In$_{3}$Se$_{4}$ in C2/m by r²SCAN+rVV10 -> compression modulus 37 GPa
K$_{3}$VO$_{4}$(101) surface in I-42m by r²SCAN (remark: perhaps lowered by a distortion) -> E$_{surf}$ 0.3 J m⁻²
Cu$_{2}$CoF$_{9}$ in P-3m1 by r²SCAN (remark: the magnetic order is undecided) -> magnetization M 0.0 μB per atom
ZrPdZn in P6$_{3}$/mmc by r²SCAN -> G 47 GPa, E 127 GPa
Th$_{5}$Si$_{4}$ in P4$_{1}$2$_{1}$2 by r²SCAN -> ΔE$_{f}$ -0.7 eV atom⁻¹
CaMnRuGe2 in I-4m2 by r²SCAN -> atomic volume 18 Å³/atom
6H-SiC, $\mathrm{B_{C}}$ by the study of a defect (r²SCAN, against HSE06's band edges) -> formation energy of the defect with the Fermi level at mid-gap, under growth conditions that favour it 1.53 eV
BaGeTeO$_{6}$ in P312 by r²SCAN -> atomic volume 15 Å³/atom
Nb$_{5}$C$_{2}$ in C2/c by LDA -> ΔE$_{f}$ -0.4 eV atom⁻¹
HgBeTe2 in I-42d, (110) surface, against: CdTe by r²SCAN+rVV10 -> ionisation energy I at the semilocal level 5.19 eV, E$_{vac}$ − E$_{CBM}$ (semilocal DFT) 3.80 eV
Sc$_{3}$Pt$_{4}$Al$_{7}$ in C2/m by r²SCAN -> calculated energy band gap 0.0 eV
La4OsSi5O18 in P1 by r²SCAN -> ΔE$_{f}$ -3.0 eV atom⁻¹
LaNi$_{3}$ in R-3m by r²SCAN (remark: the magnetic order is undecided) -> largest site-resolved magnetic moment 0.19 μ_B, saturation magnetization 0.06 T, absolute DOS spin polarization at E$_{F}$ 53 %, lowest energy among non-FM spin configurations, referenced to FM 0.0 meV per magnetic atom
ordered GaSe$_{0.5}$S$_{0.5}$ in P-3m1 by an optimally tuned hybrid (PBE-based, with a spin-orbit correction) -> min. direct gap minus E$_{g}$ (optimally tuned hybrid DFT) 0.10 eV
BiCuOTe in P4/nmm by r²SCAN -> magnetization M 0.0 μB per atom
ordered Mg$_{0.5}$Zn$_{0.5}$Se in Pmn2$_{1}$, $\mathrm{Cu_{Zn}}$ by the study of a defect in HSE06 (with r²SCAN+rVV10's lattice and size correction) -> E$_{A}$ − E$_{VBM}$ of the defect (HSE06) 1.02 eV, HSE06 trap depth of the deepest defect level, relative to the nearest band edge 1.02 eV